DFT results

## Co$_2$Fe (C2/m), -1.5% uniaxial strain along [001]
MEAM (force field) results
E$_{strain}$: 2.912 meV/atom
axial stress under uniaxial loading (tensile positive): -5.659 GPa

## C15 ScAl2 (Fd-3m), +3% biaxial strain in the (001) plane
PET-OMat-S (machine-learned potential) results
E$_{strain}$: 19.51 meV/atom
average in-plane stress (tensile positive): 5.381 GPa

## C54-titanium disilicide, -0.8% biaxial strain in the (010) plane
PET-MAD-S 1.6 (machine-learned potential) results
E$_{strain}$: 2.261 meV/atom
average in-plane stress (tensile positive): -3.383 GPa

## BaK$_2$Si$_4$ (Ima2), +1.5% biaxial strain in the (001) plane, other dimensions held
CHGNet 0.3.0 (machine-learned potential) results
remark: doubtful: it relaxed to a cell whose proportions differ from the given one's by over 8%
E$_{strain}$: 1.612 meV/atom
average in-plane stress (tensile positive): 0.551 GPa